Simulation summary

[RPBE//rev-vdW-DF2] WOF4 adsorbed on Si-terminated tetragonal WSi2(112) precovered with 4.8 CH3 per nm², 1.24 nm² cell (remark: the same calculation in rev-vdW-DF2 missed its lab check on clean surfaces): adsorption energy E_ads (negative = bound) = 0.05 eV
[r2SCAN+rVV10//rev-vdW-DF2] CH3I adsorbed on Al-terminated D023-ZrAl3(110) (remark: the same calculation in rev-vdW-DF2 missed its lab check): adsorption energy E_ads (negative = bound) = -0.52 eV, formation energy w.r.t. CH4(g) + HI(g) + H2(g) = 0.22 eV
[RPBE//rev-vdW-DF2] Co(iPr-dad)2 adsorbed on Si-terminated CoSi2(111) precovered with 5.4 Cl per nm², 1.49 nm² cell, iPr-dad: 1,4-diisopropyl-1,4-diazabutadiene (remark: the same calculation in rev-vdW-DF2 missed its lab check on clean surfaces): adsorption energy E_ads (negative = bound) = 0.13 eV, change in adsorbate binding energy from the clean surface (positive = weakened, negative = strengthened) = -0.28 eV
[r2SCAN+rVV10//rev-vdW-DF2] Al(CH3)2F adsorbed on Al-terminated NiAl(100) (remark: the same calculation in rev-vdW-DF2 missed its lab check; some starts fell apart, so it may be short-lived): adsorption energy E_ads (negative = bound) = -2.01 eV, E_form using solid Al and CH4, HF and H2 gases as references = -2.00 eV
[optB88-vdW//rev-vdW-DF2] Si2H6 adsorbed on Si-terminated tetragonal MoSi2(112) precovered with 2.4 (CH3)3CN per nm², 1.65 nm² cell (remark: the same calculation in rev-vdW-DF2 missed its lab check on clean surfaces): adsorption energy E_ads (negative = bound) = -0.46 eV
[rev-vdW-DF2//r2SCAN+rVV10] pyridine adsorbed on fluorinated anatase TiO2(001), with 4.7 terminal F per nm², coverage 0.78 per nm², intact (remark: not checked against measurements; the real surface's reconstruction is left out): adsorption energy (negative if bound) = -1.23 eV
[rev-vdW-DF2] Ir(MeCp)(chd) adsorbed on Ir(211) precovered with 7.7 O per nm², 1.82 nm² cell, chd: 1,3-cyclohexadiene (remark: this method missed its lab check on clean surfaces; an adsorbate's ring lies on the surface, and has nearly left its metal; an adsorbed state may be short-lived): adsorption energy E_ads (negative = bound) = -2.33 eV
[RPBE-D3//r2SCAN+rVV10] BF3 adsorbed on a bare InP(110) slab, adsorbed without dissociation, 0.68/nm² (remark: the same calculation in r2SCAN+rVV10 missed its lab check): adsorption energy (negative if bound) = -0.58 eV
[r2SCAN+rVV10] GaMe3 adsorbed on bare tetragonal W2N(001), of the β-Mo2N type, coverage 0.68 per nm², intact (remark: this method missed its lab check; the surface is metastable, as it has a lower form; at best metastable, as a reacted form is lower in r2SCAN+rVV10): adsorption energy (negative if bound) = -1.58 eV
[HSE06-D3//r2SCAN+rVV10] SF6 adsorbed on hydroxylated bixbyite In2O3(111), with 3.4 bridging OH per nm², coverage 0.56 per nm², intact (remark: not checked against measurements): adsorption energy (negative if bound) = -0.37 eV
[rev-vdW-DF2//r2SCAN+rVV10] N2 adsorbed on GaN(0001), with NH2 on three in four of the top Ga atoms and NH3 on the rest, coverage 0.95 per nm², intact (remark: not checked against measurements; the slab has an unscreened polarization field): adsorption energy (negative if bound) = -0.09 eV
[r2SCAN+rVV10//rev-vdW-DF2] ScCp3 adsorbed on Al/Sc-terminated Al3Sc(111) precovered with 3.4 C2H5 per nm², A = 2.03 nm² (remark: the same calculation in rev-vdW-DF2 missed its lab check on clean surfaces; the layer rearranges into a higher form than its reference, and a lower one may exist): adsorption energy E_ads (negative = bound) = -0.79 eV, change in adsorbate binding energy from the clean surface (positive = weakened, negative = strengthened) = 0.69 eV
[RPBE-D3//r2SCAN+rVV10] W(NtBu)2(NMe2)2 adsorbed on hydroxylated rutile SnO2(110), with 4.7 terminal OH and 4.7 bridging OH per nm², adsorbed without dissociation, 0.58/nm² (remark: not checked against measurements; the gap nearly closes, so it's sensitive to the cell and method; depends on the slab's thickness; at best metastable, as a reacted form is lower in r2SCAN+rVV10): adsorption energy (negative if bound) = -0.95 eV
[optB88-vdW//rev-vdW-DF2] adsorbed SiH4 on iPr-dad-precovered (0.6 nm⁻²) Co/Si-terminated CoSi(100), 1.56 nm² cell, iPr-dad: 1,4-diisopropyl-1,4-diazabutadiene (remark: the same calculation in rev-vdW-DF2 missed its lab check on clean surfaces; an adsorbed state may be short-lived): adsorption energy E_ads (negative = bound) = -1.16 eV
[rev-vdW-DF2] AlH2(hfac) adsorbed on Al/Cu-terminated η2-CuAl(001) (axes b < c < a), hfac: hexafluoroacetylacetonate (remark: this method missed its lab check): adsorption energy E_ads (negative = bound) = -3.37 eV, formation energy relative to Al(s), H2O(g), CH4(g), HF(g) and H2(g) = 5.41 eV
[optB88-vdW//rev-vdW-DF2] further I atom added to Rh(111) with an existing I coverage of 5.0 atoms nm⁻², A = 1.01 nm² (remark: the same calculation in rev-vdW-DF2 missed its lab check on clean surfaces): adsorption energy E_ads (negative = bound) = -2.30 eV, change in adsorbate binding energy from the clean surface (positive = weakened, negative = strengthened) = 1.01 eV